Compound  Symmetry  System  Functional  Remark  ⁷³Ge Fermi contact hyperfine interaction [MHz]  ⁷³Ge dipolar hyperfine constant T (A∥ = a_iso + 2T) [MHz]
diamond-cubic Ge  #227  S–vacancy pair, at the measured lattice, charge +1, spin 1/2, about Cs symmetry, nucleus: Ge with 4 Ge at 2.44 to 2.48 Å, 5.85 Å from the atom with the most spin, mean of 2 alike  DD-PBE0 on HSE06 geometries  probably depends on the cell's size; sensitive to the k-mesh; rough, as it's sensitive to the k-mesh; the isotropic part lacks core polarization  -8.62  -2.11